Simulation summary

[DFT-r2SCAN] In3Al3P5Sb (space group Pm), Cd substituting for In (next to 3 P and 1 Sb), 1 in 6: lattice constant a = 5.833 Å, lattice constant b = 3.998 Å, lattice constant c = 12.38 Å, mean distance from the doped site to its 4 nearest neighbours = 2.602 Å, change in volume per atom = -0.568 %
[DFT-PBEsol] cubic MoIr7 (space group Fm-3m, cubic): density of states within about 0.4 eV of the Fermi level = 0.777 states/eV per atom
[HSEsol] Ta3Nb2Fe (space group Cmmm): magnetic moment = 0.2 μB/atom
[HSEsol] orthorhombic Ca2SnSe4 (space group Pbam, orthorhombic), (010) face, 5.8 Å film: calculated smallest direct gap = 1.897 eV
[DFT-r2SCAN] tetragonal ReGaSi (space group P4/nmm, tetragonal), (110) face, 9.0 Å film: work function = 4.4 eV
[r2SCAN+D3(BJ)-ATM] K2LiBO3 (space group C2), zinc substituting for boron, 1 in every 4 substituted: net spin moment of the cell = 1 μB, largest spin moment on one atom = 0.282 μB
[r2SCAN+SOC] Hf2InN (space group R3m), (11-20) surface, 8.0 Å film: density of states within about 0.2 eV of the Fermi level = 0.608 states/eV per atom
[r2SCAN+SOC] cubic Ti6Ir7Al16 (space group Fm-3m, cubic), Ta_Ti, 1 in 6: density of states within about 0.4 eV of the Fermi level = 0.428 states/eV per atom
[DFT-r2SCAN] cubic Mo3Cr (space group Pm-3n, cubic), neutral Mo_Cr, 32-atom cell: mean outward shift of the defect site's first shell of neighbours = 0.034 Å, largest shift of a host atom = 0.035 Å
[DFT-r2SCAN] tetragonal LaY3Ag2 (space group P4/mmm, tetragonal): lattice constant a = 3.626 Å, lattice constant c = 12.70 Å, density = 6.181 g/cm³, mean distance to the nearest neighbour = 3.204 Å, shortest distance between two atoms = 3.111 Å
[DFT-PBEsol] tetragonal MnNi2Ga3 (space group P4/mmm, tetragonal): density of states within about 0.2 eV of the Fermi level = 0.420 states/eV per atom, spin polarisation near the Fermi level = -1.74 %, largest spin moment on one atom = 2.243 μB
[DFT-PBEsol] monoclinic MgSn2 (space group C2/m, monoclinic), (110) face, 9.2 Å film: density of states within about 0.2 eV of the Fermi level = 0.508 states/eV per atom